DFT-r2SCAN gives Mg<sub>3</sub>AsN (P4/mbm, #127) a bulk modulus of 94 GPa.

DFT-r2SCAN predicts that BiCu<sub>2</sub>O<sub>2</sub>(PO<sub>4</sub>) (Pnma, #62) has a bulk modulus of 109 GPa.

r2SCAN+rVV10 predicts that Sr<sub>2</sub>AuAs (R-3m, #166) has a bulk modulus of 34 GPa.

DFT-r2SCAN gives Ag5Zn6Ga (Immm) a bulk modulus of 100 GPa.

DFT-r2SCAN gives Ti<sub>3</sub>Fe<sub>3</sub>Ge<sub>2</sub>Si (P-62m, #189) a bulk modulus of 149 GPa.

DFT-r2SCAN predicts that Y<sub>3</sub>IrPdAgIn<sub>3</sub> (P-6, #174) has a bulk modulus of 92 GPa.

DFT-r2SCAN gives Ca<sub>2</sub>IrH<sub>5</sub> (I4mm, #107) a bulk modulus of 56 GPa.

DFT-r2SCAN gives Ca<sub>2</sub>NH (Fd-3m, #227) a bulk modulus of 59 GPa.

DFT-r2SCAN predicts that Cu<sub>3</sub>Si (Pmmn, #59) has a bulk modulus of 164 GPa.

DFT-r2SCAN predicts that Mg2TiIr5B2 (P4/mbm) has a bulk modulus of 238 GPa.

DFT-r2SCAN gives ScMgSn<sub>2</sub> (I4/mmm, #139) a bulk modulus of 63 GPa.

DFT-r2SCAN gives SrCu<sub>2</sub>GaS<sub>4</sub> (I-42m, #121) a bulk modulus of 67 GPa.